Calculated properties

1. amorphous Ga-Zn oxide (Ga:Zn = 2:1), O atom (bonded to 2 Ga and 1 Zn; 3.73 Å from the defect) at an O vacancy holding two H (charge +2; as one H on metal and a hydroxyl; the missing O was bonded to 2 Ga and 1 Zn; nearest metals Zn at 1.7 Å, Ga at 1.8 Å, Ga at 3.1 Å, Ga at 3.3 Å and Ga at 3.3 Å): LAK on r²SCAN geometries (remark: such values missed their lab check; a learned potential made the glass; includes a lasting rearrangement of the glass) electric quadrupole coupling constant C_Q of the O-17 nucleus 4.63 MHz